formula & case & functional & interatomic distance in the F–Si bond to the surface before momentum transfer [Å] & net atomic charge from Bader analysis of the F atom about to be kicked [e] \\
\hline
Si0.5Ge0.5(100)(2×1) with one H at each end of every dimer, after taking up 2.4 × 10¹⁴ HF/cm² & recoil ejection of F from the surface, F recoil perpendicular to and away from the surface, outermost site, 1 F–Si surface bond, cell area 1.22 nm², 0 K & DFT-r2SCAN & 1.59 & -0.84 \\